Computed values

| Crystal | Symmetry | Theory | Formation enthalpy [eV/atom] |
|---|---|---|---|
| BaFeN | Cmcm | DFT (r2SCAN) | -0.48 |
| Cs3N2Pr | P-1 | DFT (r2SCAN) | -0.46 |
| Ni3PdSb3 | R-3m | DFT (r2SCAN) | -0.26 |
| AlBMnO5 | P-1 | r2SCAN+U | -2.51 |